Calculated properties

H2 I1 Na1 (P2_1/m, #11); SCAN+rVV10; average volume per atom 23 Å3/atom